Calculated properties

Crystal & Space group & Case & Method & Remark & Result \\
\hline
monoclinic HfO2 & P21/c & Os on Hf's site, net spin 1 μB at charge +3 and 2 μB at charge +2 & HISS & such values missed their lab check & PL band width W(0 K) for electron capture by the +3 state 0.52 eV \\
diamond cubic Si & - & interstitial vanadium, net spin 4 μB at charge +1 and 5 μB at charge 0 & HISS & the spin is unsure; this level is far from its measurements; such values missed their lab check & emission bandwidth at 0 K for hole capture by a center of charge 0 0.08 eV \\
low quartz (SiO2) & - & Pt-on-Si substitution (Pt_Si), net spin 2 μB at charge 0 and 1 μB at charge -1 & DD-r2SCAN & such values missed their lab check & PL band width W(0 K) for electron capture by the 0 state 0.56 eV; emission bandwidth at 0 K for hole capture by a center of charge -1 0.56 eV \\
4H-SiC & - & interstitial Fe (Fe_i), net spin 2 μB at charge +2 and 3 μB at charge +1, in a metastable form at charge +2 & HSE06 & a lower electronic state was found; such values missed their lab check & PL band width W(0 K) for electron capture by the +2 state 0.39 eV \\
wurtzite GaN & P63mc & Ca on Ga's site next to a vacancy of N, net spin 1 μB at charge +1 and 0 μB at charge 0 & HISS & such values missed their lab check & PL band width W(0 K) for electron capture by the +1 state 0.42 eV \\
β-Si3N4 & P63/m & vacancy of N next to a vacancy of Si, on the N site with 3 Si neighbours at a mean 1.73 Å, net spin 2 μB at charge +1 and 1 μB at charge 0 & HSE06 & such values missed their lab check & PL band width W(0 K) for electron capture by the +1 state 0.53 eV \\
baddeleyite (ZrO2) & - & Mo-on-Zr substitution (Mo_Zr), net spin 0 μB at charge +2 and 1 μB at charge +1 & DD-r2SCAN & such values missed their lab check & PL band width W(0 K) for electron capture by the +2 state 0.58 eV \\
wurtzite AlN & P6_3mc, no. 186 & Hg-on-Al substitution (Hg_Al), net spin 1 μB at charge 0 and 0 μB at charge -1 & r2SCAN & such values missed their lab check & PL band width W(0 K) for electron capture by the 0 state 0.42 eV \\